Simulation summary

TaN (space group P-6m2), randomly placed Al atoms on Ta sites, 11.8 per 100 lattice sites, or 24% of the Ta sites by PBEsol -> shortest Al–Al distance 2.45 Å, closest Al···Ta contact 2.59 Å, closest Al···N contact 1.86 Å, shortest Ta–Ta distance 2.78 Å, closest Ta···N contact 2.10 Å, shortest N–N distance 2.60 Å
the sublimation PbBr2(s) → PbBr2(g), chain structure, space group Pnma, 4 formula units per primitive cell by r2SCAN+rVV10//rev-vdW-DF2 (remark: the same calculation in rev-vdW-DF2 missed its lab check on differences between like compounds) -> ΔE_sub (static, no vibrations) 189.1 kJ mol⁻¹, heat of sublimation at 298 K 184.3 kJ mol⁻¹
the gas-phase ion-pair formation e⁻ + Ru(Me-amd)(CO)2 → Ru(CO)2⁺ + Me-amd⁻ + e⁻, Me-amd: N,N'-dimethylacetamidinato by B2GP-PLYP-D3(BJ)//ωB97X-D3(BJ) (remark: not checked against measurements) -> thermochemical reaction threshold ΔE(0 K) 10.07 eV
hydrogenated a-SiC containing 42 atom % H (Si40C44H60 supercell), one H2O molecule, at one cell's lowest site, centred 2.37 Å from the nearest atom of the undisturbed glass, closest contact H to H 1.56 Å by rev-vdW-DF2 on r2SCAN+rVV10 geometries (remark: not checked against measurements; the glass is a bond-switching model) -> E_sol (vs. free gas, < 0 if bound) -0.43 eV
Bi (single atom) / free-standing pristine 1L GaS, at the transition state for passing through by r2SCAN+rVV10 -> distance from the sheet's mid-plane 0.12 Å, atoms-in-molecules (AIM) charge on Bi 0.14 e, Hirshfeld moment on Bi 0.17 μ_B, total magnetisation 1 μ_B, minimum Bi–S distance 2.68 Å, minimum Bi–Ga distance 2.71 Å
bond-breaking step that turns adsorbed AlF2I into adsorbed AlF2 plus iodine adatom on Al/Ni-terminated NiAl(110) by harmonic transition-state theory on rev-vdW-DF2 (remark: this method missed its lab check on barriers) -> log10 of the reverse rate constant in s⁻¹ at 300 °C, per site at unit coverages 10.3, log10 γ at 300 °C, γ = reaction probability per gas-surface collision 0.0
Ag_3 adsorbed on a 2D h-BN monolayer, lowest form found, unreacted with the surface by rev-vdW-DF2 (remark: the same calculation in r2SCAN+rVV10 missed its lab check) -> per-atom dissociation energy of the supported cluster into isolated adatoms 0.90 eV, dissociation energy for loss of one atom as an isolated adatom 0.86 eV, E/atom above the bulk metal 1.68 eV, E_bind per atom, free-atom reference (positive = stable) 1.09 eV
electron-impact dissociative attachment of TeOF4 gas forming TeF4 and O⁻ by B2GP-PLYP-D3(BJ)//ωB97X-D3(BJ) (remark: not checked against measurements) -> thermochemical reaction threshold ΔE(0 K) 0.31 eV
HF on clean Si0.5Ge0.5(100)-p(2×2) with buckled dimers, coverage 0.82 per nm², intact by RPBE-D3//r2SCAN+rVV10 (remark: the same calculation in r2SCAN+rVV10 missed its lab check; one random arrangement of the alloy) -> adsorption energy, negative when adsorption is favourable -0.17 eV
MoO2F2* + AlH2* → AlH2F* + MoO2F* on Mo(110) by r2SCAN+rVV10//rev-vdW-DF2 (remark: this method puts whole depositions too far uphill) -> ΔE_rxn (species adsorbed separately) -1.14 eV
zinc-blende InP, Al_i, with the pure elements as reservoirs by r2SCAN+rVV10 with HSE06 band edges (remark: a lower state may be missing; an unsure finite-size correction; not checked against measurements) -> midgap formation energy 1.81 eV, stable charge state q at midgap EF 3 e
W/a-Al2O3/W junction with (110)-oriented electrodes, O atom (bonded to 3 Al at 1.78 to 1.88 Å; 5.2 Å into the amorphous Al2O3 from the electrode's outer plane) in a stack by LAK ΔSCF on r2SCAN geometries (remark: atoms' shifts narrowly missed their lab check; one small model of the interface; the stack has a lower, rebuilt form; the oxide's binding energies are probably too high) -> XPS binding energy of O 1s with respect to the Fermi level, calibrated to a single experimental line 532.65 eV
parallel bilayer of PtSe2 with its upper layer shifted 7/12 of the cell's long diagonal from AbC CaB stacking, sites lettered from the bottom, anions in capitals, AbC AbC is at 1/3 by r2SCAN+rVV10 (remark: not checked against measurements) -> ΔE relative to AbC AbC stacking 26.26 meV per unit cell, interlayer gap Δz between the interfacial atomic planes 3.182 Å
gas-phase DEA reaction MgI(NH2) + e⁻ → Mg(NH2)⁻ + I by r2SCAN-D4//ωB97X-D3(BJ) (remark: not checked against measurements) -> thermochemical reaction threshold ΔE(0 K) 2.55 eV
amorphous InGaZnO4 of low density (5.53 g/cm³), O atom (neighbours Ga at 1.88 Å (which has 4 O), Zn at 2.02 Å (4 O), Zn at 2.04 Å (4 O), In at 2.23 Å (3 O); 4.66 Å from the defect) at an O vacancy holding one H (charge 0; as H on metal; the missing O was bonded to 3 In and 1 Ga; nearest metals Ga at 1.9 Å, In at 2.6 Å, In at 2.6 Å, In at 3.2 Å and Ga at 3.2 Å) by LAK on r2SCAN geometries (remark: a learned potential made the glass; this form is never the stable one in HSE06) -> integrated s spin density within the atom's PAW sphere 0.006 electrons, α minus β p-electron population in the atom's PAW sphere 0.070 electrons
α-cristobalite SiO2(101) with a single-silanol density of 4.9 nm⁻², band of the O-H stretch of weakly hydrogen-bonded OH bonded to Si (the higher in wavenumber of 2 such; one mode per cell) at the reacting site after the step Hf-O-H* + HfCl4 → Hf-O-HfCl3* + HCl (earlier: HfCl4 binds at O-H and loses Cl as HCl, then H2O replaces the grafted group's Cl with OH, releasing HCl (three times)), 1.6 nm² cell by r2SCAN+rVV10 (remark: the product may have lower forms) -> mean length of the bonds involved in the stretch 0.968 Å, longitudinal Cartesian force constant between the bonded atoms 46.7 eV/Å², H···Cl hydrogen-bond length 2.43 Å
HfZrO4 (space group Pc, No. 7), (C_O–H_i) defect complex, polar orthorhombic phase, Hf and Zr in alternate (001) planes, charge 0, spin 1/2, on the O site with 2 Hf and 1 Zr at a mean 2.11 Å, about C1 symmetry, nucleus: O with 2 Hf at 2.05 to 2.16 Å and 1 Zr at 2.15 Å, 2.83 Å from the atom with the most spin by PBEsol on HSE06 geometries (remark: this charge is never the stable one) -> isotropic part of the ¹⁷O hyperfine tensor -3.71 MHz, ¹⁷O dipolar hyperfine coupling T (A∥ = a_iso + 2T) -3.75 MHz, oxygen-17 quadrupole coupling constant (QCC) 1.37 MHz, atomic spin population (Voronoi partitioning) 0.025 electrons
ferroelectric LiTaO3 (space group R3c), Al on Ta's site, with the pure elements as reservoirs by HSE06 (remark: a hybrid suits this metal reservoir poorly; not checked against measurements) -> midgap formation energy 2.93 eV, stable charge state q at midgap EF -2 e, formation energy E_f of the defect with charge -2 for a Fermi level at the top of the valence band 8.41 eV
wurtzite Al0.67Sc0.33N with 2.08% Lu on the cation sublattice, stress-free, one quasi-random Al31Sc16LuN48 cell by LDA -> κ⊥ (static, perpendicular to c, fixed strain) 9.88, ε33^S (static) 13.91
P4mm PbZr0.5Ti0.5O3(001) slab between two SrO-terminated SrNbO3(001) electrodes held at the same potential, 17 cation planes thick, ending in (Zr,Ti)O2, ordered alloy, cubic perovskite SrNbO3 strained to fit the film, abrupt single-domain model by PBEsol on r2SCAN+rVV10 geometries (remark: the same calculation in HSE06 missed its lab check; sensitive to the k-mesh; carriers spilled into the film in r2SCAN+rVV10, so barriers and fields reflect a pinned band edge, not the interface) -> Schottky barrier for electrons ΦBn (P away from the contact) 0.34 eV, φBn at the interface where P points from the film into the electrode -0.43 eV, Schottky barrier for holes ΦBp (P away from the contact) 2.06 eV, p-type SBH (polarization into the interface) 2.83 eV
amorphous WO3 slab with a surface OH density of 4.1 per nm², modeling the native oxide on tungsten, reaction O-H* + HfCl4 → O-HfCl3* + HCl, 1.46 nm² cell by rev-vdW-DF2//r2SCAN+rVV10 (remark: not checked against measurements; one patch of a glass that a learned potential made) -> reaction energy from the separated reactants to the adsorbed products -0.81 eV, ΔE_rxn (separated reactants → separated products) -0.61 eV, desorption energy E_des of the gas-phase product 0.20 eV
pristine Ir(111), N atom (in C6H18N3Si; bonded to 2 C and Si) of reacted SiH(NMe2)3 (split into C6H18N3Si (on Ir) and H (on Ir)), coverage 0.98 per nm² by RPBE ΔSCF on r2SCAN+rVV10 geometries (remark: not checked against measurements; other products may be lower; the hole is probably overscreened in this small cell) -> N 1s core-level shift relative to N bonded to 2 C and Si in gas-phase SiH(NMe2)3, with the work function of the adsorbate-free surface added 0.17 eV
amorphous oxide with a metal composition of In:Ga:Zn = 1:3:2, In atom (neighbours O at 2.10, 2.19, 2.24, 2.26 and 2.60 Å; nearest metal Ga at 2.99 Å; 2.18 Å from the defect) at an O vacancy holding one H (charge 0; as H on metal; the missing O was bonded to 1 In and 3 Ga; nearest metals Ga at 1.7 Å, In at 2.2 Å, Ga at 2.3 Å, Ga at 2.4 Å and Ga at 3.0 Å) by LAK on r2SCAN geometries (remark: a learned potential made the glass; this form is never the stable one in HSE06) -> integrated s spin density within the atom's PAW sphere 0.054 electrons, α minus β p-electron population in the atom's PAW sphere 0.056 electrons, net spin of d character in the atom's projector augmented-wave sphere 0.011 electrons
gaseous Ni(acac)2, name: bis(acetylacetonato)nickel by r2SCAN-D4//ωB97X-D3(BJ) (remark: not checked against measurements) -> vertical detachment energy (VDE) of the anion 1.56 eV
bond-breaking step that turns adsorbed AlHI2 into adsorbed AlHI plus iodine adatom on Al/Ir-terminated IrAl(110) by harmonic transition-state theory on optB88-vdW//rev-vdW-DF2 (remark: the same calculation in rev-vdW-DF2 missed its lab check on barriers; the barrier may be too low, as DFT didn't follow the whole path) -> log10 γ at 300 °C, γ = reaction probability per gas-surface collision 0.0
bare W(110), reaction W(CO)6 → W(CO)5* + CO*, 1.13 nm² cell by r2SCAN+rVV10 (remark: other bonds change too) -> dTS(W–C) of the bond cleaved in the reaction 2.61 Å, lower bound on the imaginary frequency along the reaction coordinate at the transition state 59 cm^-1, ΔE_ZPE of the transition state with respect to the isolated reactants -0.11 eV
CaPt2Ge2 (space group P4/nmm, No. 129) by PBEsol (remark: not checked against measurements; the lattice has imaginary phonons at 295 K in one or more functionals) -> Fermi surface area (both spin channels included) 23.4 Å⁻², vF (Fermi-surface average) 6.09 ×10⁵ m/s, N(EF) 0.452 states/(eV atom)
wz-AlN:Mg,Zr with 16.7% Mg and 16.7% Zr as percentages of all cation sites, (0001) film at -3% biaxial strain, one quasi-random Al32Mg8Zr8N48 cell by r2SCAN+rVV10 -> effective coordination number of Al 3.9, average bond length of Al 1.881 Å, effective coordination number of Mg 3.9, average bond length of Mg 2.033 Å, effective coordination number of Zr 3.9, average bond length of Zr 2.042 Å
YSi (space group Cmcm), Y vacancy by PBEsol + transition-state theory with r2SCAN vibrations (remark: the same calculation in r2SCAN missed its lab check on diffusion in compounds; a lower path may exist) -> log10(D_defect,b / cm² s⁻¹) at 300 °C -23.9
Cu2O(100) with a bridging OH density of 5.6 nm⁻², as a model of the native oxide on Cu, reaction O-H* + MoOCl4 → O-MoOCl3* + HCl, 1.43 nm² cell, gas at 10 Pa by transition-state theory on HSE06-D3(BJ)//r2SCAN+rVV10 (remark: r2SCAN+rVV10 missed its lab check on sticking probabilities; a spin crossing wasn't calculated; an electron probably moves on adsorption; its electronic state is in doubt; with estimated vibrations) -> log10 of the site-normalized net reaction rate in s⁻¹ at 150 °C, with competing channels neglected 4.1, log10 of the site-normalized net reaction rate in s⁻¹ at 250 °C, with competing channels neglected 4.2, log10 of the site-normalized net reaction rate in s⁻¹ at 350 °C, with competing channels neglected 4.1, log10 of the site-normalized net reaction rate in s⁻¹ at 450 °C, with competing channels neglected 4.1
BPSG with an atomic ratio B:P:Si = 3:2:14 (modeled as Si28B6P4O75), one NH3 molecule, at one cell's bottleneck, in a ring of 9 Si, 1 P and 10 O atoms, centred 2.12 Å from the nearest atom of the undisturbed glass, closest contact H to O 1.93 Å by r2SCAN on r2SCAN+rVV10 geometries (remark: not checked against measurements; the glass is a bond-switching model; a lower path may be missing) -> permeation activation energy EP (maximum along the most favorable pathway through the glass, measured from the free gas) 0.82 eV, overall diffusion barrier along the optimal minimum-energy path (MEP) through the glass, referenced to the lowest-energy site 1.56 eV
bare (110) face of GaAs, surface Ga atom (bonded to 3 As, and to Cl of the adsorbate; 0.2 Å below the adsorbate-free surface's top heavy atom) beside reacted SiH2Cl2 (split into ClH2Si (on As) and Cl (on Ga)), coverage 0.74 per nm² by r2SCAN ΔSCF on r2SCAN+rVV10 geometries (remark: its lab check passed, but had no case like this; its calibration, in a metal, may not carry over; other products may be lower) -> Ga 2p3/2 binding energy (referenced to the vacuum level of the adsorbate-free surface, calibrated to one measured line) 1121.98 eV